Computed values

At the ωB97X-D3(BJ) level, gaseous Fe(CO)4(PMe3)⁻ (doublet, in loosely held pieces, anion of: tetracarbonyl(trimethylphosphine)iron) shows a q$_{Hirshfeld}$(Fe) of -0.15 e and a net Hirshfeld spin population at the Fe site of 0.83. At the ωB97X-D3(BJ) level, gaseous Fe(dmbd)(CO)3⁻ (doublet, rearranged, anion of: tricarbonyl(2,3-dimethylbutadiene)iron) shows a q$_{Hirshfeld}$(Fe) of -0.06 e and a net Hirshfeld spin population at the Fe site of 0.99.